Computed values

Compound  System  Method  Intrinsic atomic orbital (IAO) charge of the Hf atom [e]  IAO charge on the H₂PO₄ ligand [e]  IAO charge on the HPO₄ ligand [e]  Mean IAO partial charge on the OH ligands [e]  Total IAO partial charge of the H₂O ligand [e]  Most positive IAO partial charge among the hydrogen atoms [e]
aqueous [Hf(HPO4)(H2PO4)(OH)3(H2O)]²⁻  distorted octahedral, singlet, ligand bound by 2 phosphoryl O, protonated at phosphoryl O ×3; ligand, in any protonation state: phosphate  ωB97M-V/SMD//B3LYP-D4 with no outer waters  1.70  -0.92  -1.41  -0.48  0.08  0.422